DFT results

Q: What does DFT-HSE06 give for a monoclinic ordered PbS0.25Se0.25Te0.5(010) slab (space group C2/m, monoclinic) (11.0 Å thick)?
A: The CBM depth below vacuum is 4.10 eV.

Q: What does PBEsol+SOC give for an orthorhombic UBC(100) slab (space group Cmcm, orthorhombic) (9.0 Å thick)?
A: The work function Φ is 3.56 eV.

Task: estimate the HSE06+D3(BJ) result for an atomically thin sheet of monoclinic RhNbSe2Te2 (space group Pm, monoclinic) (2-layer-thick film).
Answer: calculated bandgap energy 0.00 eV

Q: What does PBEsol+DMFT give for Ni_Co in hexagonal CoWP2 (space group P63/mmc, hexagonal) (1 of 8 replaced)?
A: The max. long-lived d moment (PM state) is 0.086 Bohr magnetons and the instantaneous d-shell moment (maximum over sites) is 1.312 Bohr magnetons.

Task: estimate the PET-OMAD-S (machine-learned potential) result for In_Ag in monoclinic Ba3Pd7Ag2 (space group C2/m, monoclinic) (1 of 6 replaced).
Answer: energy of substitution -0.97 eV

Q: What does DFT-r2SCAN give for V_C⁰ (site 1 of 2) in hexagonal Ti6TaSiC4 (space group P-6m2, hexagonal) (48-atom simulation cell)?
A: The electronic DOS in a window of about ±0.4 eV centered on the Fermi energy is 0.483 states/eV per atom.

Task: estimate the EAM (force field) result for monoclinic Ta4W4Mo3 (space group C2/m, monoclinic).
Answer: compression modulus 249 GPa

Q: What does GW (G0W0 from PBEsol) give for cubic Hf3N4?
A: The calculated widest DOS gap near the Fermi level E_F is 1.511 eV and the calculated energy gap between occupied and unoccupied states is 1.511 eV.
When it is measured, the band gap is 1.8 eV (cubic Th3P4 type, nearly direct; spectroscopy combined with theory, soft X-ray spectroscopy).

Q: What does DFT-r2SCAN give for Ga_Cd in rhombohedral UCdO4 (1 of 4 replaced)?
A: The total magnetization of the cell is 1.001 Bohr magnetons and the highest spin moment of any atom is 0.354 Bohr magnetons.

Q: What does DFT-HSE06 give for Ge substituting for Pb in LiZrRhPb (space group F-43m) (1 in 8)?
A: The calculated widest DOS gap near the Fermi level E_F is 1.609 eV and the calculated energy gap between occupied and unoccupied states is 1.609 eV.

Q: What does SevenNet-l3i5 (machine-learned potential) give for Mg_Zn in hexagonal Sc3ZnN2 (space group P63/mmc, hexagonal) (1 of 8 replaced)?
A: The energy of substitution is 0.56 eV.

Task: estimate the DFT-r2SCAN result for Ir_Ga⁰ (13-fold site) in rhombohedral SrIrRh2Ga4 (space group R-3m, rhombohedral) (32-atom simulation cell).
Answer: avg. 1NN radial relaxation around the defect (+ outward, − inward) -0.015 Å and maximum displacement of a host atom from its unrelaxed position 0.226 Å

Task: estimate the DFT-HSE06 result for LaRh4In6 (space group I-42m).
Answer: calculated bandgap energy 0.00 eV

Q: What does DFT-HSE06 give for Nb_In in wolframite-type InTaO4 (1 of 4 replaced)?
A: The unit cell dimension a is 4.832 Å, the unit-cell edge length b is 5.780 Å, the c lattice constant is 5.181 Å, the ⟨d⟩ from the doped site to its 6 NNs is 2.140 Å and the relative change in mean atomic volume is -0.309 %.

Task: estimate the DD-RSH-CAM result for tetragonal WO3 (space group P-421m, tetragonal).
Answer: calculated widest DOS gap near the Fermi level E_F 3.350 eV and calculated energy gap between occupied and unoccupied states 3.350 eV
Experimentally, WO3 (P21/c) has a band gap of 2.8 eV (n-type).

Task: estimate the DFT-r2SCAN result for monoclinic ordered Cd0.75Hg0.25S0.75Se0.25 (space group Cm, monoclinic).
Answer: E_form -0.66 eV per atom

Task: estimate the PET-OMat-S (machine-learned potential) result for monoclinic Ba3RuPd4Au4 (space group P2, monoclinic).
Answer: compression modulus 79 GPa

Q: What does AM05 give for tetragonal In4Ga3N7 (space group I-4m2, tetragonal) (remark: doubtful: it includes the strain energy of another functional's geometry)?
A: The E_form is -0.15 eV per atom.

Task: estimate the MACE-MPA-0 (machine-learned potential) result for Ba2Zn4Si3GeO14 (space group Pm).
Answer: Hill-averaged shear modulus G_H 29.24 GPa, Young's modulus (Voigt–Reuss–Hill average) 78.88 GPa, largest normal-mode wavenumber at the simulation cell's Brillouin-zone center 958.7 cm⁻¹, energy of mixing ΔE_mix (reference states: BaZn2Si2O7 and BaZn2Ge2O7, both in space group Cmcm) 1.007 meV per atom, Poisson's ratio ν_H in the Hill approximation 0.349 and longitudinal wave speed c_L in a polycrystal 5.437 km/s

Q: What does DFT (LDA) give for tetragonal MgZrZn2 (space group P4/mmm, tetragonal) (remark: doubtful: it includes the strain energy of another functional's geometry)?
A: The E_form is -0.21 eV per atom.

Q: What does DFT-HSE06 give for V_Pd⁰ in monoclinic Ba4PtPdBr2 (space group P2/m, monoclinic) (32-atom simulation cell)?
A: The electronic DOS in a window of about ±0.4 eV centered on the Fermi energy is 0.499 states/eV per atom.

Q: What does DFT-r2SCAN give for Co_Cu in rhombohedral Sr2CuO2At (space group R-3m, rhombohedral) (1 of 4 replaced)?
A: The total magnetization of the cell is 2 Bohr magnetons and the highest spin moment of any atom is 1.800 Bohr magnetons.

Task: estimate the EAM (force field) result for MoCo5Pt6 (space group Immm).
Answer: V/N 13.3 Å³ per atom

Q: What does SevenNet-0 (machine-learned potential) give for As_Ga⁰ (site 1 of 2) in monoclinic In4Ga2PAs5 (space group Pm, monoclinic) (pure-element reservoirs, 24-atom supercell)?
A: The E_f is 1.22 eV.